MnFeI₄, 2D slab by DFT (PBEsol) (remark: not the ground state) → total DOS at the Fermi energy 0.813 states/eV per atom, near-EF spin polarization -99.41 %, largest on-site spin moment 4.364 μ_B
B2 VMn by DFT (PBE) → total DOS at the Fermi energy 0.291 states/eV per atom, Fermi-surface average of vF 5.701 10⁵ m/s